DFT results

According to DFT-r2SCAN, an In atom (bonded to 6 O; 3.68 Å from the defect) at interstitial H (charge -1; as a hydroxyl; nearest metals Ga at 2.3 Å, Zn at 2.6 Å, In at 2.7 Å, Ga at 2.8 Å and In at 2.8 Å) in a-In–Ga–Zn–O with cation ratio In:Ga:Zn = 3:1:2 (remark: not checked against measurements; a learned potential made the glass; it may ionize in a larger cell; metals trap two of the electrons, and in HSE06 such forms are almost never as stable as charge +1; without the cell's charged background, about 0.2 eV higher per unit of positive charge; with the core hole its sign may differ) has an initial-state In 1s binding-energy shift (relative to its element's mean in the defect-free film) of -0.14 eV and an initial-state In 1s binding-energy shift (relative to the same atom without the defect) of -0.24 eV.

According to DFT-HSE06, a silicon vacancy near the interface between SiO₂ and Si₀.₅Ge₀.₅(001) strained to the Si lattice (depth in Si₀.₅Ge₀.₅ = 4.9 Å relative to interface 1, first-shell neighbours 2×Ge, 2×Si) (remark: one site in one model) has a net spin moment (charge state -1) of 1 μB, a shortest distance across the vacancy, Si-Ge (charge state -1) of 2.83 Å and a largest Hirshfeld spin of one atom, on Si (charge state -1) of 0.30 μB.

According to PBEsol on HSE06 geometries, an N vacancy with added O (charge -1; 1.4 Å into the GaN from the interface at the Ga face (0001) of GaN; nearest its centre are O at 0.0 Å, Ga at 1.9 Å and Ga at 1.9 Å) in a stack of SiO₂ on polar-face GaN (remark: atoms' shifts narrowly missed their lab check; one small model of the interface) has an initial-state Ga 2p binding-energy shift caused by the defect (one atom 3.5 Å from the defect's centre) of -0.21 eV.

At the DFT-r2SCAN level, a Ga atom (bonded to 4 O; to 6 O without the defect; 2.57 Å from the defect) at an O vacancy holding one H (charge +1; as H on metal; the missing O was bonded to 1 In, 2 Ga and 1 Zn; nearest metals Ga at 1.9 Å, In at 2.4 Å, Zn at 2.5 Å, Ga at 2.6 Å and Ga at 3.5 Å) in a-In–Ga–Zn–O with cation ratio In:Ga:Zn = 3:2:1 (remark: not checked against measurements; a learned potential made the glass; without the cell's charged background, about 0.2 eV higher per unit of positive charge; with the core hole its sign may differ) shows an initial-state Ga 1s binding-energy shift (relative to its element's mean in the defect-free film) of 0.56 eV and an initial-state Ga 1s binding-energy shift (relative to the same atom without the defect) of 0.34 eV.

At the HSE06 + one-dimensional multiphonon theory level, As on Zr's site in monoclinic ZrO2 (P21/c) (net spin 0 μB at charge +1 and 1 μB at charge 0) (remark: one charge is never the lowest (negative U); one vibration describes it poorly; from an extrapolated curve; other routes probably dominate; near or past the s-wave limit, so it only shows fast capture; such values missed their lab check badly, and real capture can be far faster) shows a direct multiphonon capture cross-section at 300 K (electron capture at charge +1) of 7e-15 cm², a direct multiphonon capture cross-section at 150 K (electron capture at charge +1) of 1.2e-14 cm², a direct multiphonon capture cross-section at 450 K (electron capture at charge +1) of 5.5e-15 cm², a direct multiphonon capture coefficient at 300 K (electron capture at charge +1) of 4.7e-08 cm³/s and an activation energy of the capture cross-section near 300 K (electron capture at charge +1) of -0.02 eV.

According to harmonic transition-state theory on optB88-vdW//rev-vdW-DF2, the reaction RhCp(CO)2* → Rh(cyclo[CCHCHCHCH])(CO)2* + H* on Rh(100) (remark: the same calculation in rev-vdW-DF2 missed its lab check on barriers) has a log10 of the reaction probability per collision from the gas (300 °C) of 0.0.

According to RPBE-D3//r²SCAN+rVV10, Si₂Cl₆ on the bare In₀.₅Ga₀.₅As(110) surface (coverage 0.69 per nm², reacted: split into Si2Cl5 (on As) and Cl (on Ga), 1 Si-Cl bond opened) (remark: the same calculation in r2SCAN+rVV10 missed its lab check; the alloy is an ordered stand-in; other products may be lower) has a reactive adsorption energy from the gas (negative if exothermic) of -1.26 eV.

According to B2GP-PLYP-D3(BJ)//ωB97X-D3(BJ), gaseous MgCp2(OH2) (name: aquabis(cyclopentadienyl)magnesium) (remark: not checked against measurements; more diffuse functions might bind the anion more) has an adiabatic electron affinity (the anion is rearranged) of 0.14 eV and an anion vertical detachment energy (the anion is rearranged) of 0.14 eV.

According to r²SCAN molecular dynamics, the recoil ejection of HfF from the surface of fluorinated monoclinic HfO2(-111), with 18.3 F per nm², then modified (O replaced by 2 F: 2.3 per nm²) (collective outward-normal kick to HfF, 4 Hf-F and 1 Hf-O surface bonds, Hf 2.01 Å below the highest atom, 1.31 nm² cell, 0 K) (remark: not checked against measurements) has an outward kinetic energy left to the HfF3 once it has escaped (estimated after a recoil of 11.92 eV) of 0.12 eV, an outward kinetic energy left to the HfF3 once it has escaped (estimated after a recoil of 13.96 eV) of 1.75 eV, an outward kinetic energy left to the HfF3 once it has escaped (estimated after a recoil of 17.64 eV) of 4.32 eV and an outward kinetic energy left to the HfF3 once it has escaped (estimated after a recoil of 29.4 eV) of 16.67 eV.

At the DFT-r2SCAN level, interstitial vanadium atom at a 90° Shockley partial dislocation in elemental silicon (Fd3̄m) (Burgers vector 1/6⟨112⟩, line along ⟨110⟩, glide plane (111), core structure: glide set, with the single-period reconstruction, one defect per 15.4 Å of line) (remark: this method missed its lab check; the clean core has a lower form, which was corrected for) shows a binding energy to the dislocation (positive if they attract, charge +1) of 0.26 eV, a binding energy to the dislocation (positive if they attract, charge +2) of 0.18 eV and a binding energy to the dislocation (positive if they attract, charge 0) of 0.57 eV.

According to DFT-r2SCAN, a Zn atom (bonded to 3 O; to 4 O without the defect; 3.92 Å from the defect) at interstitial H (charge -1; as a hydroxyl; nearest metals Zn at 2.4 Å, Zn at 2.4 Å, Zn at 2.7 Å, Zn at 2.9 Å and Ga at 3.3 Å) in amorphous Ga-Zn-O with Ga:Zn = 1:2 (remark: such values missed their lab check; a learned potential made the glass; metals trap two of the electrons, and in HSE06 such forms are almost never as stable as charge +1; includes a lasting rearrangement of the glass) has a quadrupole coupling C_Q of ⁶⁷Zn of 33.8 MHz and a field-gradient asymmetry η of 0.18.

At the RPBE level, Ge_2Si≡Ge• near SiO₂ on relaxed Si₀.₂₅Ge₀.₇₅(001) (0.5 Å into the Si0.25Ge0.75 from interface 2, total charge 0, reaction: Ge• + HF → Ge-F + H) (remark: one path at one site in one model; the released atom ends up bonded, not free; not checked against measurements) shows an energy of the initial state relative to the neutral dangling bond alone and HF in the gas of 0.32 eV, an energy of the transition state relative to the neutral dangling bond alone and HF in the gas of 1.44 eV and an energy of the final state relative to the neutral dangling bond alone and HF in the gas of 0.24 eV.

According to r²SCAN+rVV10, a single gallium atom on the (101̄0) face of ruthenium (remark: this method missed its lab check on metal adatoms; the slab's magnetism may be an artefact) has an adsorption energy from the free atom (negative if bound) of -4.437 eV.

At the B3LYP-D4/C-PCM level, the silicon nitride cluster model Si(NH₂)(OH)₂-NH₂ at the first transition state of its NH₃-facilitated Si–N hydrolysis in water (3 further explicit waters, etchant at 1 mol/L, associative path; at this point: Si-O forms and H transfer) shows a Si-N distance (bond to the leaving group) of 1.913 Å, a magnitude of the imaginary frequency of 156 cm-1, a Si-O distance (forming bond) of 2.326 Å and an angle between the forming bond and the bond to the leaving group of 172 degrees.

At the DFT-HSE06 level, an O vacancy near the interface of SiO2 on Si3N4 (model 2) (distance to interface 1 = 0.6 Å, in a-SiO₂, Si coordination number 2) (remark: one site in one model; one charge is only metastable; this method missed its lab check; includes rebonding) shows a vertical level above valence band of amorphous Si3N4 (charge -2 to -1) of 3.40 eV, a relaxation energy after the vertical transition (charge -2 to -1) of 1.25 eV and a mass-weighted displacement ΔQ between the charge states (-1/-2) of 3.8 amu^½ Å.

According to r²SCAN-D4/SMD//B3LYP-D4, the aqueous-phase reaction of GeH₃-OH with water that breaks the Ge–O bond (associative reaction in pure water with 3 more waters included explicitly) (remark: this method missed its lab check) has a Gibbs energy of the reactant complex relative to the separated reactants (25 °C) of 10.0 kJ/mol, a Gibbs energy of the intermediate relative to the separated reactants (adduct, 25 °C) of 83.2 kJ/mol, a Gibbs energy of the second transition state relative to the separated reactants (Ge-O breaks and 2 H transfers, 25 °C) of 82.7 kJ/mol and a Gibbs energy of the product complex relative to the separated reactants (25 °C) of 8.2 kJ/mol.

At the PBE0-D3(BJ) level, the gas-phase reaction MoI4 + NH3 → MoI3(NH2) + HI (remark: not checked against measurements) shows a reaction entropy at 298 K and 1 bar of 21 J/(mol K).

According to r²SCAN+rVV10, a gain peak (mostly the C-H stretch of CH2 bonded to C and N; the lower in wavenumber of 2 such) in the infrared difference spectrum (after less before, reacting groups only, field normal to the surface, 20 cm-1 line width) of the step O-H* + SiMe3(NC4H8) → O-SiMe2(NC4H8)* + CH4 on amorphous SiO2 with 4.1 OH per nm² (1.5 nm² cell) (remark: not checked against measurements; one small patch, and a learned potential made the glass; the product may have lower forms) has an infrared intensity gained (per cell, as that of one line of the same height) of 21 km/mol.

According to PBEsol on HSE06 geometries, the zinc–iron complex (ZnGa–FeGa) in beta-gallia (charge +2, spin 3, on the Ga site with 4 O at a mean 1.84 Å and the Ga site with 6 O at a mean 2.00 Å, about C1 symmetry, nucleus: O with 3 Ga at 1.87 to 2.04 Å, 5.77 Å from the atom with the most spin) (remark: the ground state is unsure; not a gapped ground state in this method) has an isotropic ¹⁷O hyperfine coupling a of -7.30 MHz, an axial ¹⁷O hyperfine coupling b (A∥ = a + 2b) of -8.10 MHz and a net spin on the atom (in its Voronoi cell) of 0.305 electrons.

According to vdW-DF2, EtOH adsorbed on bare TiC(100) (coverage 0.82 per nm², intact) has a shortest bond from adsorbate O to surface Ti of 2.32 Å.

According to DFT-r2SCAN, interstitial O near the a-Al₂O₃/a-In₃GaZn₂O₈ interface (in a-Al₂O₃ 1.4 Å from interface 2, nearest neighbours 1 Al + 2 O when q = +2, 3 Al + 1 In when q = -2) (remark: one site in one model; includes a wider rearrangement of the stack; the same calculation in HSE06 missed its lab check) has an effective correlation energy U (charge -1) of -0.13 eV.

At the LAK on r²SCAN geometries level, an O atom (bonded to 2 In and 1 Ga; 3.52 Å from the defect) at an O vacancy (charge +2; the missing O was bonded to 2 In and 1 Ga; nearest metals In at 2.3 Å, In at 2.4 Å, Ga at 3.3 Å, In at 3.4 Å and In at 3.6 Å) in amorphous In-Ga oxide (In:Ga = 1:1) (remark: such values missed their lab check; a learned potential made the glass) shows a quadrupole coupling C_Q of ¹⁷O of 4.66 MHz.

At the optB86b-vdW on r²SCAN geometries level, Cd migration by the vacancy mechanism in W (Pm-3n) (on W's site, paired with a vacancy of W) (remark: the same calculation in r2SCAN missed its lab check on differences between solutes) shows an activation energy of diffusion with equilibrium vacancies of 6.07 eV and an activation energy of diffusion at a fixed vacancy concentration of 2.46 eV.

According to LAK on r²SCAN geometries, an O atom (bonded to 2 In, 1 Ga and 1 Zn; 3.65 Å from the defect) at an O vacancy with one H 2.3 Å away (charge -1; as H on metal; the missing O was bonded to 1 In and 2 Ga; the metals nearest to the vacant site are Ga at 1.5 Å, Zn at 1.6 Å, Zn at 2.3 Å, Ga at 2.5 Å and Ga at 3.0 Å) in InGaZnO₄ (amorphous) (remark: such values missed their lab check; a learned potential made the glass; metals trap two of the electrons, and in HSE06 such forms are almost never as stable as charge +1) has a quadrupole coupling C_Q of ¹⁷O of -1.19 MHz.

According to PBE0-D3(BJ) on r²SCAN+rVV10 geometries, one Kr atom in amorphous phase of MgSiO₃ (at one cell's bottleneck, in a ring of 3 Mg, 3 Si and 6 O atoms, centred 1.19 Å from the nearest atom of the undisturbed glass, closest contact Kr to Mg 2.59 Å) (remark: not checked against measurements; a learned potential made the glass; bonds of the glass change; a lower path may be missing) has a barrier to permeation (highest point of the easiest path through the glass, relative to the free gas) of 4.11 eV and a barrier to diffusion (highest point of the easiest path through the glass, relative to the lowest site) of 3.80 eV.

According to r²SCAN molecular dynamics, the N PKA in boron nitride (hexagonal BN structure, atom with 3 B neighbours, 192 atoms at 0 K, lattice from r2SCAN+rVV10, recoil direction [0 -1 1 0.32] (63° from a bond), passing 1.2 Å from the B atom 2.6 Å along the path) (remark: not checked against measurements) has an energy stored in the relaxed damage (after a recoil of 24.8 eV) of 11.08 eV.

At the LAK on r²SCAN geometries level, an O atom (bonded to 3 Ga; 3.79 Å from the defect) at an O vacancy (charge +2; the missing O was bonded to 3 Ga; nearest metals Ga at 2.1 Å, Ga at 2.4 Å, Ga at 3.0 Å, Ga at 3.1 Å and Ga at 3.6 Å) in amorphous In-Ga-O with In:Ga = 1:5 (remark: such values missed their lab check; a learned potential made the glass; includes a lasting rearrangement of the glass) shows a quadrupole coupling C_Q of ¹⁷O of 4.54 MHz.

At the B3LYP-D4/C-PCM level, the second reaction intermediate for Si–N bond cleavage by H₃PO₄ in the silicon nitride cluster model SiF₃-NHSiH₃ in aqueous solution (no further explicit waters, etchant at 1 mol/L, associative path; at this point: adduct) shows a Si-N distance (bond to the leaving group) of 1.933 Å, a Si-O distance (new bond) of 1.674 Å and an angle between the new bond and the bond to the leaving group of 86 degrees.

At the TASK level, an F-decorated O vacancy near the interface of Al₂O₃ with 4H-SiC(0001) (0.8 Å into the amorphous Al₂O₃ from interface 1, the Si face (0001) of 4H-SiC against Al₂O₃) (remark: one site in one model; shallow levels aren't counted) shows a stable charge across the gap of 4H-SiC of 1 e.

According to RPBE//rev-vdW-DF2, *SiHBr → *SiH + *Br on Mo₅Si₃(110) (Si-terminated) has an activation barrier from the adsorbed reactant of 0.66 eV.

According to rev-vdW-DF2, solid Ti(C13H21)(C7H7) (C13H21 has SMILES CC(C)(C)c1cc[c-](C(C)(C)C)c1, C7H7 has SMILES C1=CC=C[CH-]C=C1) (hypothetical P21/c molecular crystal with 4 formula units in the primitive cell, packing taken from the Zr analog) has a density of 1.267 g/cm³ and a lattice constant along the unique axis of 9.830 Å.

At the rev-vdW-DF2 with HSE06 band edges level, selenium replacing phosphorus (SeP) in gallium(III) phosphide (chemical potentials referenced to the elemental phases) (remark: not checked against measurements) shows a formation energy with Fermi level in mid gap of 0.25 eV and a most stable charge with Fermi level in mid gap of 1 e.